## bare β-Ga2O3(010), Si atom (in H8NSi3; bonded to 2 H and N, and to O of the surface) of reacted trisilylamine (split into H8NSi3 (on Ga and O) and H (on Ga)), coverage 0.73 per nm²
PBEsol ΔSCF on r2SCAN+rVV10 geometries results
remark: its lab check passed, but had no case like this; the surface is metastable, as it has a lower form; other products may be lower
core-level Si 2p3/2 binding energy (from the vacuum level of the adsorbate-free surface, calibrated to one measured line): 107.76 eV

## Si(100)-(2×1), with one OH and one H on each dimer, and every OH on the same side of the row, Si atom (in SiH2; bonded to 2 H, and to 2 O of the surface) of the adsorbed product of the step O-H* + O-SiH2Cl* → (O)2SiH2* + HCl (earlier: SiH2Cl2 binds at O-H and loses Cl as HCl), coverage 0.85 per nm²
r2SCAN ΔSCF on r2SCAN+rVV10 geometries results
remark: its lab check passed, but had no case like this; the surface is metastable, as it has a lower form; the product may have lower forms
core-level Si 2p3/2 binding energy (from the vacuum level of the adsorbate-free surface, calibrated to one measured line): 106.40 eV
core-level Si 2p3/2 binding-energy shift (relative to the substrate's own line): 2.83 eV
initial-state part of the Si 2p3/2 shift (relative to the substrate's own line): 0.82 eV
final-state (screening) part of the Si 2p3/2 shift (relative to the substrate's own line): 2.01 eV

## NH2/NH-terminated β-Si3N4(0001) with 6.0 NH2 nm⁻² and 6.0 NH nm⁻², Si atom (in C4H12N2Si; bonded to 2 N, and to N of the surface) of the adsorbed product of the step N-SiH(NMe2)2* + H → N-Si(NMe2)2* + H2 (earlier: SiH(NMe2)3 binds at N-H and loses NMe2 as HNMe2), coverage 0.67 per nm²
r2SCAN ΔSCF on r2SCAN+rVV10 geometries results
remark: its lab check passed, but had no case like this; the product may have lower forms
core-level Si 2p3/2 binding energy (from the vacuum level of the adsorbate-free surface, calibrated to one measured line): 104.73 eV
core-level Si 2p3/2 binding-energy shift (relative to the substrate's own line): 0.06 eV
initial-state part of the Si 2p3/2 shift (relative to the substrate's own line): 0.08 eV
final-state (screening) part of the Si 2p3/2 shift (relative to the substrate's own line): -0.02 eV

## H:Si0.5Ge0.5(100)-(2×1) with both atoms of every dimer singly H-terminated, surface Si atom (bonded to 3 Ge, and to Si of the adsorbate; level with the adsorbate-free surface's top heavy atom) beside the adsorbed product of the step Si-H* + SiH2(NEt2)2 → Si-SiH2(NEt2)* + HNEt2, coverage 0.82 per nm²
r2SCAN ΔSCF on r2SCAN+rVV10 geometries results
remark: its lab check passed, but had no case like this; one random arrangement of the alloy; the product may have lower forms
core-level Si 2p3/2 binding energy (from the vacuum level of the adsorbate-free surface, calibrated to one measured line): 103.81 eV
core-level Si 2p3/2 binding-energy shift (relative to the substrate's own line): -0.14 eV
initial-state part of the Si 2p3/2 shift (relative to the substrate's own line): -0.20 eV
final-state (screening) part of the Si 2p3/2 shift (relative to the substrate's own line): 0.06 eV